Simulation summary

[HSE06] monoclinic HfO₂, Mo-on-Hf substitution, total magnetic moment 1 μB for q = +1 and 2 μB for q = 0 (remark: such values missed their lab check): PL FWHM (0 K, electron capture, initial charge +1) = 0.57 eV